Relaxed structures from a DFT study of Al(CH3CH(CH2)CH3)3 adsorbed on Al/Ni-terminated NiAl(110) precovered with 7.3 CO per nm²

They can include metastable forms and reference structures, such as a clean host or a free molecule. Learned potentials proposed many of the starting structures, and made any amorphous part.

A slab (Al57C24H27Ni56O12), relaxed in rev-vdW-DF2 with the first 56 atoms held:
176
Lattice="14.112 0 0 -4.704 11.6418 0 0 0 27.5" pbc="T T F"
Ni 0 0 6
Ni 7.056 0 6
Al 4.704 0.832 6
Al 11.76 0.832 6
Ni 2.352 1.663 6
Ni 9.408 1.663 6
Al 0 2.495 6
Al 7.056 2.495 6
Ni 4.704 3.326 6
Ni 11.76 3.326 6
Al 2.352 4.158 6
Al 9.408 4.158 6
Ni 0 4.989 6
Ni 7.056 4.989 6
Al -2.352 5.821 6
Al 4.704 5.821 6
Ni 2.352 6.652 6
Ni 9.408 6.652 6
Al 0 7.484 6
Al 7.056 7.484 6
Ni -2.352 8.316 6
Ni 4.704 8.316 6
Al 2.352 9.147 6
Al 9.408 9.147 6
Ni 0 9.979 6
Ni 7.056 9.979 6
Al -2.352 10.81 6
Al 4.704 10.81 6
Ni 3.528 0 8.037
Ni 10.584 0 8.037
Al 1.176 0.832 8.037
Al 8.232 0.832 8.037
Ni 5.88 1.663 8.037
Ni 12.936 1.663 8.037
Al 3.528 2.495 8.037
Al 10.584 2.495 8.037
Ni 1.176 3.326 8.037
Ni 8.232 3.326 8.037
Al -1.176 4.158 8.037
Al 5.88 4.158 8.037
Ni 3.528 4.989 8.037
Ni 10.584 4.989 8.037
Al 1.176 5.821 8.037
Al 8.232 5.821 8.037
Ni -1.176 6.652 8.037
Ni 5.88 6.652 8.037
Al 3.528 7.484 8.037
Al 10.584 7.484 8.037
Ni 1.176 8.316 8.037
Ni 8.232 8.316 8.037
Al -1.176 9.147 8.037
Al 5.88 9.147 8.037
Ni -3.528 9.979 8.037
Ni 3.528 9.979 8.037
Al 1.176 10.81 8.037
Al 8.232 10.81 8.037
Al 4.715 0.844 10.037
Ni 7.066 4.994 10.037
Ni 2.385 6.656 10.046
Ni 4.681 8.28 10.037
Ni 0.042 10.005 10.036
Ni 0.037 0.034 10.126
Al 11.755 0.804 10.07
Ni 9.377 1.64 10.071
Ni 2.312 1.653 10.064
Al -0.007 2.52 10.068
Al 7.061 2.471 10.07
Ni 4.7 3.32 10.074
Ni 11.759 3.317 10.084
Al 9.409 4.132 10.073
Al 2.357 4.169 10.063
Ni 0.03 5.018 10.082
Al -2.347 5.838 10.067
Al 4.716 5.806 10.082
Ni 9.392 6.627 10.069
Al 0.026 7.514 10.092
Al 7.048 7.469 10.078
Ni -2.317 8.333 10.125
Al 2.351 9.145 10.053
Al 9.413 9.141 10.064
Ni 7.043 9.95 10.104
Al -2.342 10.801 10.06
Al 4.692 10.787 10.083
Ni 2.305 11.619 10.101
Ni 3.607 0.014 11.95
Al 10.584 2.413 12.038
Al 3.479 2.462 12.046
Al 5.932 4.119 12.015
Al -1.201 4.246 12.034
Al 10.57 7.471 12.046
Ni 3.43 9.904 12.047
Al 8.27 10.795 12.04
Al 8.214 0.709 12.1
Ni 12.929 1.722 12.149
Ni 1.115 3.465 12.138
Al 8.246 5.756 12.069
Al 1.209 5.948 12.102
Al 3.545 7.446 12.142
Ni 1.309 8.422 12.114
Al 5.8 9.066 12.081
Al -1.046 9.233 12.114
Al 1.217 0.847 12.184
Ni 5.814 1.629 12.153
Ni 8.288 3.201 12.205
Ni 3.562 4.929 12.167
Ni 10.578 4.96 12.194
Ni 5.904 6.559 12.235
Ni -1.146 6.771 12.194
Ni 8.196 8.29 12.172
Ni -3.458 9.957 12.152
Ni 5.883 11.493 12.214
Al 1.137 10.839 12.904
C 5.724 2.248 13.802
C 12.677 1.997 13.885
C 8.479 2.925 13.946
C 0.829 3.751 13.86
C 3.586 4.583 13.899
C -1.417 6.921 13.928
C 8.101 8.269 13.939
C -3.555 9.801 13.906
C 6.426 11.284 13.885
C 10.578 4.923 13.962
C 5.998 6.283 13.98
C 1.48 0.989 14.17
Al 2.398 8.961 14.577
H 4.374 10.542 14.75
O 5.706 2.614 14.904
H 6.741 0.273 14.97
O 12.513 2.184 15.015
O 0.648 3.897 14.995
O 3.597 4.329 15.026
H 4.966 8.905 14.966
O -3.681 9.691 15.05
C 1.329 11.069 15.019
O 6.827 11.158 14.966
H 4.195 0.571 15.059
O 8.602 2.735 15.08
O 10.564 4.902 15.117
O 6.062 6.082 15.117
O -1.634 7.025 15.06
O 8.034 8.236 15.091
H -1.099 9.745 15.073
O 1.621 1.092 15.306
C 4.168 9.603 15.283
H 1.789 5.847 15.548
H 0.31 7.907 15.654
C 0.021 11.504 15.719
H 1.821 10.443 15.792
C 1.367 7.915 15.933
C -0.912 10.33 15.986
H 3.938 6.869 16.35
C 1.777 6.522 16.416
H -1.875 10.683 16.374
H -0.485 9.649 16.734
H 8.062 0.222 16.76
H 9.838 0.209 16.755
H 1.425 8.602 16.804
C 4.256 9.852 16.819
H 5.717 1.409 16.938
H -0.255 5.914 16.982
C 3.167 6.514 17.048
H 6.418 9.669 17.024
C 5.029 0.562 17.051
H 5.557 8.125 17.205
C 4.242 11.348 17.16
H 3.383 9.396 17.322
H 3.454 5.505 17.376
C 0.752 5.969 17.416
C 5.507 9.201 17.424
H 4.099 0.937 17.508
H 1.033 4.959 17.753
H 0.778 11.488 17.757
H 3.187 7.173 17.932
H 0.702 6.62 18.305
H 4.244 11.496 18.251
H 5.516 9.323 18.519
